Computed values

Compound & Space group & Method & Remark & Result \\
\hline
sodium calcium gadolinium fluoride (NaCa$_{6}$GdF$_{16}$) & Cm, No. 8 & r2SCAN & - & volumetric mass density 4.04 g/cc; energy relative to the most stable decomposition products 35 meV/atom \\
rubidium magnesium chloride (Rb$_{3}$Mg$_{2}$Cl$_{7}$) & I4/mmm, No. 139 & r2SCAN & - & enthalpy of formation -2.24 eV per atom \\
(110)-oriented half-Heusler ZrPtSn surface & - & r2SCAN & on (110), next to Pt, Sn and Zr & adsorption energy ΔE$_{ads}$ of H$_{2}$ dissociated into neighboring fragments, calculated with r2SCAN -1.34 eV \\
sodium lithium calcium iodide (NaLiCaI$_{4}$) & P4$_{1}$22, No. 91 & r2SCAN & - & volumetric mass density 3.67 g/cc; energy relative to the most stable decomposition products 12 meV/atom; cohesive energy 3.00 eV per atom \\